Simulation summary

## monoclinic Ga2O3, vacant O lattice site, +2 charged defect on a 4-coordinated O site
r²SCAN results
remark: a lower structure may have been missed; this charge state may not be the stable one
d(vacancy–Ga) for the closest Ga: 2.23 Å
d(vacancy–Ga) for the 2nd–3rd nearest Ga: 2.30 Å
separation between the vacancy and its 4th closest Ga atom: 2.86 Å

## ZnInGaO4 in R3m, No. 160, vacant O lattice site, modeled as an ordered structure, defect of charge +2 at the oxygen site surrounded by 3 Ga and 1 Zn atoms
GGA-PBEsol results
remark: its small supercell probably lowers the symmetry; a lower structure may have been missed; this charge state may not be the stable one
distance from the vacancy site to its 3 nearest Ga neighbors: 2.14 Å
d(vacancy–O) for the closest O: 2.55 Å
d(vacancy–O) for the 2nd–3rd nearest O: 2.58 Å
d(vacancy–Zn) for the closest Zn: 2.59 Å
d(vacancy–O) for the 4th–5th closest O: 2.59 Å